formula & space group & case & theory & remark & energy of formation [eV per atom] \\
\hline
rhombohedral GaAlY$_{2}$O$_{6}$ & R3 & - & WC & doubtful: it includes the strain energy of another functional's geometry & -3.2 \\
tetragonal VTaN & P4/nmm & - & GGA-PBEsol & - & -1.0 \\
monoclinic VTiO$_{4}$ & Pc & - & GGA-PBE & - & -2.7 \\
rhombohedral InGaAsBi & R3m & - & r²SCAN & - & -0.1 \\
rhombohedral Sn$_{4}$S$_{6}$TeSe & R3m & - & SCAN & doubtful: it includes the strain energy of another functional's geometry & -0.4 \\
Pb2ZrTiO6 & I4mm & - & WC & doubtful: it includes the strain energy of another functional's geometry & -2.4 \\
Sb2Te2S & - & sheet & PET-MAD-S 1.6 (machine-learned potential) & - & -0.1 \\
monoclinic WZrPdS$_{6}$ & Cm & isolated sheet, 1 layer & PET-MAD-S 1.6 (machine-learned potential) & doubtful: it includes the strain energy of another functional's geometry & -0.9 \\
monoclinic Ge$_{4}$S$_{2}$SeTe & Pm & - & rev-vdW-DF2 & - & -0.2 \\
orthorhombic Nb$_{2}$Ta$_{2}$AsP$_{3}$ & Pmm2 & - & r²SCAN & - & -1.0 \\
orthorhombic PtZrSi & Pnma & - & PW91 & doubtful: it includes the strain energy of another functional's geometry & -1.1 \\
monoclinic In$_{6}$As$_{4}$SbP & Cm & - & PW91 & doubtful: it includes the strain energy of another functional's geometry & -0.2 \\